Calculated properties

According to DFT (r2SCAN), a (010) film of Ca₂Pt₂Cd (~9 Å thick) has an average DOS within approximately ±0.2 eV of the Fermi level of 0.352 states/eV per atom.
At the hybrid DFT (HSE06) level, Ni₃Fe (100) (P4/nmm) (3.7 Å thick film) shows an average DOS within approximately ±0.2 eV of the Fermi level of 0.317 states/eV per atom, a spin polarization around the Fermi energy of -32.49 % and a largest on-site spin moment of 3.235 μB.
At the r2SCAN+SOC level, IrCu (100) (C2/m) (4.3 Å thick film) shows an average DOS within approximately ±0.2 eV of the Fermi level of 1.467 states/eV per atom.
At the DFT (r2SCAN) level, Hf₅NbFe₄ (101) (P4/mmm) (6.1 Å thick film) (remark: doubtful) shows an average DOS within approximately ±0.2 eV of the Fermi level of 0.973 states/eV per atom.
At the hybrid DFT (HSE06) level, Pd₃In (0001) (P6₃/mmc) (15.9 Å thick film) (remark: doubtful) shows an average DOS within approximately ±0.2 eV of the Fermi level of 0.276 states/eV per atom.
According to DFT-PBEsol, the (100) surface of V5Ir (Cmmm) (4.3 Å film) has an average DOS within approximately ±0.2 eV of the Fermi level of 1.421 states/eV per atom.
According to DFT (LDA), the (110) surface of Mn3Si (Fm-3m) (7.9 Å film) has an average DOS within approximately ±0.2 eV of the Fermi level of 1.386 states/eV per atom, a spin polarization around the Fermi energy of 20.06 % and a largest on-site spin moment of 1.704 μB.
At the DFT (r2SCAN) level, monoclinic NiCo₂Se₄ (C2/m) shows an average DOS within approximately ±0.2 eV of the Fermi level of 0.548 states/eV per atom.
At the hybrid DFT (HSE06) level, KAg₂ (101̄0) (P6₃/mmc) (14.9 Å thick film) shows an average DOS within approximately ±0.2 eV of the Fermi level of 0.270 states/eV per atom.
According to DFT (r2SCAN), SrMg2Au (Cmcm) has an average DOS within approximately ±0.2 eV of the Fermi level of 0.507 states/eV per atom.
According to DFT-PBEsol, La₅In₃ (101) (I4/mcm) (11.0 Å thick film) has an average DOS within approximately ±0.2 eV of the Fermi level of 1.217 states/eV per atom.
According to DFT (r2SCAN), Ag₄TeSe₅ (110) (I4/m) (12.3 Å thick film) has an average DOS within approximately ±0.2 eV of the Fermi level of 0.488 states/eV per atom.